We ran binary-encounter-Bethe (BEB) theory on G0W0 levels//ωB97X-D3(BJ) on gaseous Ti(GeH3)Cl3 (name: trichloro(germyl)titanium) (remark: not checked against measurements) and found that its electron-impact ionization rate constant (Maxwellian EEDF, T_e = 2 eV) is 3.8e-16 m³/s, its electron-impact ionization rate constant (Maxwellian EEDF, T_e = 3 eV) is 3.6e-15 m³/s, its electron-impact ionization rate constant (Maxwellian EEDF, T_e = 5 eV) is 2.5e-14 m³/s and its electron-impact ionization rate constant (Maxwellian EEDF, T_e = 10 eV) is 1.3e-13 m³/s.
When the (Sc_Zr + Hᵢ) complex in baddeleyite (zirconia) (charge +1, spin 1/2, about C1 symmetry, nucleus: O with 3 Zr at 2.02 to 2.24 Å, 2.77 Å from the atom with the most spin) is calculated with DD-PBE0 on HSE06 geometries (remark: a lower, rearranged state exists), the isotropic ¹⁷O HFCC is -8.06 MHz, the ¹⁷O dipolar hyperfine coupling T (A∥ = a_iso + 2T) is -9.04 MHz, the oxygen-17 quadrupole coupling constant (QCC) is -0.91 MHz and the net spin within the atom's Voronoi cell is 0.052 electrons.